As replacing Si at the coincidence heterointerface of CoSi(001) in the B20 structure and the N-terminated (111) face of TiN, one solute atom per 1.15 nm², matched at 6:15 surface cells, rotated by 0°, TiN strained by 1.5% and -2.4% by DFT-r2SCAN (remark: not checked against measurements; an idealized interface, with no sites tried inside the TiN; r2SCAN probably overstates its magnetism; may not be fully relaxed; the host has moments that may be an artifact; the interface was relaxed in a higher electronic state) => solute binding energy at the most stable site relative to a substitutional site in bulk CoSi, negative if bound -0.68 eV
Cl in place of Co at the CoSi(001) (B20)/Ti(0001) coincidence interface, substituting for Co 1.5 Å from the interface plane, towards the Ti, one solute atom per 1.15 nm², matched at 6:15 surface cells, rotated by 0°, Ti strained by 3.4% and -0.5% by DFT-r2SCAN (remark: not checked against measurements; an idealized interface, with no sites tried inside the Ti; the partner has distorted; r2SCAN probably overstates its magnetism; the host has moments that may be an artifact; the interface was relaxed in a higher electronic state; an atom of the other material was displaced; the solute relaxes over 1 Å off that site) => segregation energy relative to a substitutional site in bulk CoSi (negative = favorable segregation) -7.03 eV